DFT results

transition-state theory on r2SCAN+rVV10 predicts that the reaction MoCl5 → MoCl4* + Cl* at a full inhibitor layer of bis(dimethylamino)dimethylsilane (bound by SiMe2(NMe2)2 + H* → SiC4H12N* + C2H7N; 1.8 per nm²), less one molecule per cell, on a-Al2O3 slab with 7.2 surface OH per nm² (cell footprint 1.11 nm², gas pressure set to 10 Pa) (remark: not checked against measurements; one patch of a glass that a learned potential made; the slab has a lower form; with estimated vibrations) has a log₁₀ of the Arrhenius prefactor for the surface reaction starting from the adsorbed state, in s⁻¹, at 400 °C of 11.7 and a base-10 logarithm of the unimolecular rate constant from the adsorbed state in s⁻¹ at 400 °C of 5.8. transition-state theory on r2SCAN+rVV10 predicts that the reaction [C2H3O2]* + Ru(EtCp)(NC4H4) → EtCp* + [C2H3O2]Ru(NC4H4) (Ru(EtCp)(NC4H4) = (ethylcyclopentadienyl)(pyrrolyl)ruthenium) at a full inhibitor layer of acetic acid (bound by AcOH + OH* → C2H3O2* + H2O; 3.4 per nm²), less one molecule per cell, on a-SiO2 slab with 4.1 surface OH per nm² (cell footprint 1.45 nm², gas pressure set to 10 Pa) (remark: not checked against measurements; from a constrained structure, not a true saddle; one patch of a glass that a learned potential made; the slab has a lower form; with estimated vibrations) has a log₁₀ of the Arrhenius prefactor for the surface reaction starting from the adsorbed state, in s⁻¹, at 250 °C of 12.1 and a base-10 logarithm of the unimolecular rate constant from the adsorbed state in s⁻¹ at 250 °C of -21.6.